Task: estimate the r2SCAN result for monolayer TaOCl₂ (NbOI₂ type) (in a form with no polar shift, on the polar form's lattice) (remark: not checked against measurements; it has no polar well).
Answer: energy difference ΔE (this structure minus the polar one) 0.0 meV per 8-atom cell